DFT results

- LiAgLuBiTe₄ (P2/m, No. 10): HLE16 orientationally averaged effective hole mass (harmonic average) 0.264 m0